DFT results

Compound; Symmetry; Functional; Result
V6O11; P-1; r2SCAN+U; frequency of the lowest-lying optical mode 122 cm⁻¹
perovskite VMnO3; Pnma; r2SCAN+U; frequency of the lowest-lying optical mode 86 cm⁻¹
Ti2CrO5; P-1; r2SCAN+U; frequency of the lowest-lying optical mode 169 cm⁻¹
VHoO3; Pnma; r2SCAN+U; frequency of the lowest-lying optical mode 77 cm⁻¹
GeSiSe3; P21/c; r2SCAN+D4; "frequency of the lowest-lying optical mode 38 cm⁻¹; maximum zone-center phonon frequency with LO-TO splitting 456 cm⁻¹; total width of the hyperbolic bands 128.1 cm⁻¹; frequency of the softest polar mode 47 cm⁻¹"
Cs2Fe2ZrMo6O24; P-1; r2SCAN+U; frequency of the lowest-lying optical mode 31 cm⁻¹
TaWO5; P-1; r2SCAN+U; frequency of the lowest-lying optical mode 75 cm⁻¹
MoVFeO7; P-1; r2SCAN+U; frequency of the lowest-lying optical mode 53 cm⁻¹
FeP3O9; Cc; r2SCAN+U; frequency of the lowest-lying optical mode 58 cm⁻¹
SnTe; Pnma; r2SCAN+rVV10; "frequency of the lowest-lying optical mode 21 cm⁻¹; maximum zone-center phonon frequency with LO-TO splitting 149 cm⁻¹"
CoAs2O6; P-31m; r2SCAN+U; frequency of the lowest-lying optical mode 178 cm⁻¹
MgIn2O4; Imma; r2SCAN+rVV10; "frequency of the lowest-lying optical mode 110 cm⁻¹; maximum zone-center phonon frequency with LO-TO splitting 673 cm⁻¹; total width of the hyperbolic bands 148 cm⁻¹; frequency of the softest polar mode 110 cm⁻¹"
Cd15Mg2Sr2; R-3m; DFT (r2SCAN); "frequency of the lowest-lying optical mode 31 cm⁻¹; ω_max(Γ) without LO-TO splitting 226 cm⁻¹; vibrational frequency of strontium moving in phase with its own copies 94.2 cm⁻¹"
Mo3Li4O8; C2; r2SCAN+U; frequency of the lowest-lying optical mode 85 cm⁻¹
YCrGeO5; Pbam; r2SCAN+U; frequency of the lowest-lying optical mode 108 cm⁻¹
V4Ti2O9; P-3c1; r2SCAN+U; frequency of the lowest-lying optical mode 103 cm⁻¹
ZrWO4; P2/c; r2SCAN+U; frequency of the lowest-lying optical mode 129 cm⁻¹
MnCd3Te4; Pmm2; r2SCAN+rVV10; frequency of the lowest-lying optical mode 32 cm⁻¹
WFe2O6; P42/mnm; r2SCAN+U; frequency of the lowest-lying optical mode 44 cm⁻¹
MgRa2O3; Immm; r2SCAN+rVV10; "frequency of the lowest-lying optical mode -84 cm⁻¹; maximum zone-center phonon frequency with LO-TO splitting 562 cm⁻¹"
Pb4SnTe5; R-3m; r2SCAN+rVV10; "frequency of the lowest-lying optical mode 28 cm⁻¹; maximum zone-center phonon frequency with LO-TO splitting 130 cm⁻¹"
orthorhombic chromium vanadate; -; DFT (r2SCAN); frequency of the lowest-lying optical mode 169 cm⁻¹
wolframite-type MnMoO4; P2/c; r2SCAN+U; frequency of the lowest-lying optical mode 99 cm⁻¹
Y3VO6; R-3; r2SCAN+U; frequency of the lowest-lying optical mode 109 cm⁻¹
MoLuO4; C2/c; r2SCAN+U+rVV10; frequency of the lowest-lying optical mode 113 cm⁻¹
BaMn2O4; P21/m; r2SCAN+U; frequency of the lowest-lying optical mode 70 cm⁻¹
LiVO3 (lithium metavanadate); R3c; DFT (r2SCAN); "frequency of the lowest-lying optical mode 184 cm⁻¹; spectral width with ε′ < 0 between 770 and 1250 cm⁻¹ 99.2 cm⁻¹"
FeMgGe2O6; C2/c; r2SCAN+U; frequency of the lowest-lying optical mode 110 cm⁻¹
CaAl2O4 (monocalcium aluminate); P21/m; r2SCAN+rVV10; "frequency of the lowest-lying optical mode 162 cm⁻¹; maximum zone-center phonon frequency with LO-TO splitting 848 cm⁻¹; total width of the hyperbolic bands 313 cm⁻¹; frequency of the softest polar mode 162 cm⁻¹"
Ti3MnLi2O8; P31c; r2SCAN+U; frequency of the lowest-lying optical mode 72 cm⁻¹
V2ScO6; Cm; r2SCAN+U; frequency of the lowest-lying optical mode 103 cm⁻¹
CrInMgS4; Imma; DFT (r2SCAN); frequency of the lowest-lying optical mode 69 cm⁻¹